{"formula": "Ti4Nb4Sn3", "sg": "I4/mmm", "xc": "r2SCAN", "minimum titanium–niobium bond distance d_min [Å]": 2.82, "minimum niobium–tin bond distance d_min [Å]": 2.92, "minimum titanium–tin bond distance d_min [Å]": 2.93}